Computed values

PBEsol run on CaCdHP (space group P63mc, hexagonal) (remark: without LO-TO splitting) finished: top optical phonon = 1333 cm⁻¹
PBEsol run on Nb6Mn7 intermetallic (space group R-3m, rhombohedral) (remark: without LO-TO splitting) finished: top optical phonon = 311 cm⁻¹